CuPt-ordered GaAlAs2, -1.5% (0001) biaxial strain by PBEsol on HSE06 bands+SOC -> directionally averaged electron mobility at room temperature 420.2 cm2/V·s, mean μe in the strained plane at room temperature 331.8 cm2/V·s, cross-plane electron mobility (normal to the strained plane, 300 K) 597.0 cm2/V·s, isotropically averaged hole mobility (T = 300 K) 476.6 cm2/V·s, average hole drift mobility in the plane of strain at room temperature 636.7 cm2/V·s, hole mobility μ⊥ at room temperature (perpendicular to the strain plane) 156.3 cm2/V·s
Ga3AlN4 (space group I-42m), uniaxially strained by -1.5% along [001] by PBEsol on HSE06 bands+SOC -> directionally averaged electron mobility at room temperature 1210 cm2/V·s, electron mobility along the stress direction at room temperature 1155 cm2/V·s, mean transverse electron mobility (⊥ to the loading axis, 300 K) 1238 cm2/V·s; vs lab value: Al0.25Ga0.75N (alloy, amorphous): electron mobility 63.1 cm²/(V s) (film, 4.6e+10 carriers per cm³, Hall mobility, undoped, pulsed laser deposited)